[r2SCAN+rVV10//rev-vdW-DF2] the reaction CHC(O)CHCC(C)CC* → CCC(C)CCHC(C)O* + H* on Ru(10-11) (remark: not checked against measurements): reaction energy relative to isolated adsorbed species, without coadsorbate interactions = -0.18 eV
[rev-vdW-DF2//r2SCAN+rVV10] bare Mo(110), reaction AlMe2* → AlMe* + Me* (further dissociation; following AlMe3 → AlMe2* + Me*; the grafted Al is bonded to three Mo of the surface), 1.12 nm² cell (remark: not checked against measurements): reaction energy (ΔE_rxn) = -0.27 eV, ΔE_rxn, product at the best site found = -0.70 eV
[HSE06-D3(BJ)//r2SCAN+rVV10] α-cristobalite SiO2(101) with 4.9 single silanols per nm², reaction O-Zr(C5H5)(NMe2)2* + H → O-Zr(C5H5)(NMe2)* + HNMe2 (ligand's removal by a hydrogen atom; following O-H* + ZrCp(NMe2)3 → O-Zr(C5H5)(NMe2)2* + HNMe2; the grafted Zr is bonded to one O of the surface), 1.63 nm² cell (remark: not checked against measurements; other bonds change too): reaction energy after desorption of the gaseous product, relative to the separated reactants = -0.80 eV, product-complex energy relative to the separated reactants (products adsorbed, not yet desorbed) = -1.92 eV, desorption energy of the gaseous product = 1.12 eV
[RPBE//rev-vdW-DF2] OH* → H* + O* on O-precovered Ir(111) (5.8 O atoms/nm²), 1.03 nm² cell (remark: not checked against measurements): reaction energy relative to isolated adsorbed species, without coadsorbate interactions = 0.36 eV
[rev-vdW-DF2] CHC(ads) → CH(ads) + C(ads) on Si-terminated NiSi2(111) (remark: not checked against measurements): reaction energy relative to isolated adsorbed species, without coadsorbate interactions = 1.32 eV
[r2SCAN+rVV10] clean W(110) surface, reaction [C2H3O2]* + MoO2Cl2 → Cl* + [C2H3O2]MoO2Cl* at a full inhibitor layer of acetic acid (bound by AcOH → C2H3O2* + ½ H2; 7.4 per nm²), less one molecule per cell,, 1.48 nm² cell (remark: not checked against measurements): reaction energy to the adsorbed products, relative to the separated reactants = -0.35 eV